Simulation summary

Crystal; Space group; Case; Method; Electron affinity [eV]
Cd4SeTe3; Cm; (010) surface, 6.9 Å film; DFT-PBE; 3.9
trisilicon tetranitride; -; (0001) slab, around 7 Å in thickness; DFT (LDA); 4.2